First-principles data

Ta2AuAl in P4/mmm
functional: BEEF-vdW
incompressibility: 172 GPa

Au₃La₃Mg₂Sn in Amm2
functional: GGA-PBEsol
mean density of states in a window of roughly ±0.4 eV centred on EF: 0.650 states/eV per atom

CuFe₂ScZr₂ in I4mm
functional: LDA
theoretical energy gap: 0.00 eV

Mo₁₃Ti₃ in Amm2, neutral V_Mo defect (site 4 of 7), simulation box of 32 atoms
functional: r²SCAN
mean density of states in a window of roughly ±0.4 eV centred on EF: 0.736 states/eV per atom